threefold-coordinated As with a dangling bond (bonded to one Al, one Ga and one In) near the interface of Al2O3 on As-terminated (001) In0.5Ga0.5As, 1.1 Å into the In0.5Ga0.5As from interface 1, the upper As-terminated (001) face of In0.5Ga0.5As against Al2O3, total charge 0, reaction: among the atoms of As• + HF, a step that breaks F-H and forms As-H by DFT-r2SCAN (remark: one path at one site in one model; a more direct path may be much lower; not checked against measurements) → saddle-point energy relative to the neutral dangling bond and HF at infinite separation 0.03 eV
Si dangling bond back-bonded to three C atoms near the interface of SiO2 on the polar (0001) and (000-1) faces of 4H-SiC, 0.8 Å into the 4H-SiC from interface 1, the Si face, (0001), of 4H-SiC against SiO2, total charge 0, reaction: Si• + HF → Si-F + H by DFT-r2SCAN (remark: one path at one site in one model; the released atom ends up bonded, not free; more than one step, with one saddle converged; not checked against measurements) → saddle-point energy relative to the neutral dangling bond and HF at infinite separation 0.73 eV
SiO2 on (110)-oriented Si, Si dangling bond (backed by three Si, a centre of the Pb family) near the interface, 0.7 Å into the Si from interface 2, total charge 0, reaction: Si• + HF → Si-F + H by HISS (remark: one path at one site in one model; the released atom ends up bonded, not free; an end point may not be fully relaxed; more than one step, with one saddle converged; not checked against measurements) → saddle-point energy relative to the neutral dangling bond and HF at infinite separation 1.32 eV